Calculated properties

ordered WS0.5Se1.5 [C2/m], 2D form, 2 layers thick / PBE+D3(BJ) / E_vac − E_CBM: 3.92 eV
ordered Hf0.5Ti0.5GeO4 [I-4] / MACE-MPA-0+D3(BJ) (machine-learned potential) / C44: 57.89 GPa